crystal & case & theory & net spin on the atom (in its Voronoi cell) [electrons] \\
\hline
β-Si$_3$N$_4$ & Ta$_{\mathrm{i}}$, charge 0, spin 1/2, about S6 symmetry, nucleus: Si with 4 N at 1.73 to 1.74 Å, 5.76 Å from the atom with the most spin, mean of 6 alike & r2SCAN on HSE06 geometries & 0.000 \\